Simulation summary

PET-MAD-S 1.6 (machine-learned potential) gives intermetallic AuZn2Ga in No. 123 an elastic stiffness c11 of 73.59 GPa, an elastic stiffness c12 of 77.59 GPa, an elastic stiffness c13 of 76.14 GPa, an elastic stiffness c33 of 209.1 GPa and an elastic stiffness c44 of 39.49 GPa.
r²SCAN gives Al-site Zn (site 1 of 2) in ordered Ga0.25Al0.75P in No. 25 (substituted fraction x = 1/12) (remark: doubtful) an energy of substitution of 1.69 eV.
HSEsol+SOC predicts that a (100)-oriented surface of YTaGe (yttrium tantalum germanide) in No. 129 (4.0 Å thick) has a computed VBM–CBM gap of 0.00 eV.
r²SCAN gives Hf-site Ta (site 2 of 3) in intermetallic Hf3TiIn in No. 63 (16.7% Ta substitution) a DOS within ~0.4 eV of E_F of 0.885 states/eV per atom.
PBEsol gives the ScSbSe(110) surface in No. 129 (10.7 Å thick) a workfunction of 3.76 eV.
r²SCAN predicts that intermetallic La2Ir2Al2Ga in No. 12 has a formation energy of -0.84 eV atom⁻¹.
TM gives a sheet of TiCr3Te8 in R-3m (1 layer) (remark: doubtful) a workfunction of 5.18 eV.
PBEsol gives the (100) surface of Mn3Pd7 in C2/m (6.8 Å film) (remark: not the ground state) a specific surface energy of 1.88 J m⁻².
HISS predicts that the Pb3Sn2Se4Te(11-20) surface in No. 160 (8.6 Å thick) has a computed smallest valence-to-conduction band gap at the same k-point of 1.569 eV.
PBEsol predicts that the (110) surface of Co2Pd2Ni3 in Imm2 (10.4 Å film) has a magnetization M of 0.93 μ_B/atom.
HSE06 gives BeAg2SnSe4 (beryllium silver tin selenide) in No. 82 an a of 6.001 Å and a cell parameter along the c axis of 10.93 Å.
PBEsol+D3 predicts that a neutral Se monovacancy (site 1 of 3) in ordered GaSe0.375S0.625 in No. 1 (32-atom host supercell) has a computed widest DOS gap near the Fermi level E_F of 0.530 eV and a computed E_gap (HOMO-LUMO) of 0.530 eV.